formula  space group  system  theory  work function [eV]
MgIrP (100) surface  Pnma  9.5 Å film  DFT-r2SCAN  4.43
Ba₂CoN₂ (001) surface  I4/mmm  6.3 Å film  DFT (LDA)  1.60